crystal & theory & work of separation [J/m²] & shortest distance across [Å] & contact potential [eV] \\
\hline
P-6m2 MoP(0001) on P63/mmc V2AlC(0001) & r²SCAN+rVV10 & 5.68 & 2.41 & -0.69 \\